Simulation summary

single Ru adatom on the Cu(111) surface whose outermost layer is one-quarter Ir | r2SCAN+rVV10 (remark: this method missed its lab check on metal adatoms; the added element's arrangement is assumed) | E_ad, free-atom reference (negative for exothermic adsorption): -4.129 eV